{"formula": "stannite Cu2ZnGeSe4", "sg": "I-42m", "xc": "HSE06 hybrid DFT", "theoretical gap between filled and empty levels [eV]": 0.891}
{"formula": "Ag₃SbS₂Se₂", "sg": "C2, #5", "case": "As_S defect, 1 in 8", "xc": "r2SCAN meta-GGA", "theoretical gap between filled and empty levels [eV]": 0.000}
{"formula": "8H-zinc sulfide", "sg": "P6₃mc, #186", "case": "Ru_Zn defect (site 2 of 4), 1 in 24", "xc": "HSE06 hybrid DFT", "theoretical gap between filled and empty levels [eV]": 0.769, "net spin moment of the cell [μB]": 2, "largest spin moment on one atom [μB]": 1.378}
{"formula": "Cu2HgI4", "sg": "P-42m", "xc": "HSE06 hybrid DFT", "theoretical gap between filled and empty levels [eV]": 1.412}
{"formula": "In₂GaTeSe₂", "sg": "P3m1, #156", "case": "Si_Ga defect (next to 1 In and 3 Se), 25% Si", "xc": "HSE06+D3(BJ)", "theoretical gap between filled and empty levels [eV]": 0.000}
{"formula": "Sn3PtS4Se4", "sg": "Pm", "case": "neutral Sn vacancy (next to 2 S and 4 Se), 24-atom cell", "xc": "r²SCAN+D3(BJ)", "theoretical gap between filled and empty levels [eV]": 0.000}
{"formula": "TlCuS", "sg": "P4/nmm", "xc": "optB88-vdW", "theoretical gap between filled and empty levels [eV]": 0.125}
{"formula": "Cd₃Hg₂ZnTe₆", "sg": "Pm, #6", "case": "neutral Teᵢ defect, 24-atom cell", "xc": "HSE12s", "remark": "doubtful: the cell, or its vacuum, may be too small for this result", "theoretical gap between filled and empty levels [eV]": 0.000}
{"formula": "Cu2CdSnTe4", "sg": "I-42m", "case": "Ge substituting for Cd, 1 in 4", "xc": "r2SCAN meta-GGA", "theoretical gap between filled and empty levels [eV]": 0.000}
{"formula": "Si", "sg": "Ia-3", "xc": "rVV10", "theoretical gap between filled and empty levels [eV]": 0.000}
{"formula": "Ga5Al3P3As5", "sg": "P3m1", "case": "Si substituting for Ga (site 1 of 5), 1 in 15", "xc": "HSE06 hybrid DFT", "theoretical gap between filled and empty levels [eV]": 0.000}
{"formula": "ZnSnSb2", "sg": "I-42d", "case": "Cd substituting for Zn, 1 in 8", "xc": "B3LYP", "remark": "doubtful: the run may have ended in a false, metastable or unconverged electronic or spin state", "theoretical gap between filled and empty levels [eV]": 0.118}
{"formula": "PbSnS₂", "sg": "C2/m, #12", "xc": "HSE06 hybrid DFT", "theoretical gap between filled and empty levels [eV]": 0.180}
{"formula": "LaCu4In", "sg": "F-43m", "case": "Y substituting for La, 12.5% Y", "xc": "vdW-DF-cx", "theoretical gap between filled and empty levels [eV]": 0.000}
{"formula": "CaScAuSe₃", "sg": "P2₁/m, #11", "xc": "r2SCAN meta-GGA", "theoretical gap between filled and empty levels [eV]": 0.000}
{"formula": "Mo₄S₅Se₂Te", "sg": "P3m1, #156", "case": "As_S defect (site 3 of 5), 1 in 15", "xc": "r²SCAN+D3(BJ)", "theoretical gap between filled and empty levels [eV]": 0.000}
{"formula": "Pb₄SnSe₂Te₃", "sg": "Fmm2, #42", "case": "Sb_Pb defect (site 3 of 4), 1 in 12", "xc": "HSE06 hybrid DFT", "theoretical gap between filled and empty levels [eV]": 0.000}
{"formula": "Al₂AsSb", "sg": "Pm, #6", "case": "Cd_Al defect (site 5 of 6), 8.33% Cd", "xc": "DD-RSH-CAM", "theoretical gap between filled and empty levels [eV]": 0.000}
{"formula": "CdAl₂SnO₆", "sg": "P3̄m1, #164", "xc": "LAK", "theoretical gap between filled and empty levels [eV]": 0.000}
{"formula": "Hg₆S₅Te", "sg": "C2, #5", "case": "Cl_S defect (site 3 of 3), 1 in 15", "xc": "HSE06+D3(BJ)", "theoretical gap between filled and empty levels [eV]": 0.000}
{"formula": "β-vanadium pentoxide", "sg": "P2₁/m, #11", "case": "Ge_O defect (site 5 of 5), 1 in 20", "xc": "HSE06+D3(BJ)", "theoretical gap between filled and empty levels [eV]": 1.023, "net spin moment of the cell [μB]": 4, "largest spin moment on one atom [μB]": 1.107}
{"formula": "Al₆C₃N₂", "sg": "R3̄m, #166", "case": "Zn_Al defect (next to 1 C and 3 N), 1 in 24", "xc": "HSE06 hybrid DFT", "remark": "doubtful: a missing or small moment may come from starting with too little spin, or none", "theoretical gap between filled and empty levels [eV]": 0.000}
{"formula": "Ba2BiTaO6", "sg": "R-3", "case": "V substituting for Bi, 1 in 4", "xc": "LC-ωPBE", "theoretical gap between filled and empty levels [eV]": 7.235, "net spin moment of the cell [μB]": 2, "largest spin moment on one atom [μB]": 1.737}
{"formula": "Chevrel-phase Mo₃S₄", "case": "Nb_Mo defect, 1 in 12", "xc": "HSE06 hybrid DFT", "theoretical gap between filled and empty levels [eV]": 0.000}